When Zr3Zn3N (Fd-3m, cubic) is calculated with DFT (r2SCAN), the minimum site-exchange energy of two unlike atoms is 3.26 eV. When V4Mo3Al (P4/mmm, tetragonal) is calculated with DFT (r2SCAN), the minimum site-exchange energy of two unlike atoms is -0.64 eV. When Be2Sn2AsP3 (C2) is calculated with hybrid DFT (HSE06), the minimum site-exchange energy of two unlike atoms is 1.06 eV. We ran DFT (r2SCAN) on YMgSn2 (I-42m) and found that its minimum site-exchange energy of two unlike atoms is 0.99 eV.